Simulation summary

HSE06 on r2SCAN geometries predicts that an O atom (bonded to 1 In, 1 Ga and 2 Zn at 1.83 to 2.30 Å) in low-density amorphous InGaZnO₄ (5.53 g/cm³) (no defects, quench #6) (remark: such values missed their lab check; a learned potential made the glass) has a ¹⁷O quadrupole coupling C_Q (eQV_zz/h) of -3.87 MHz.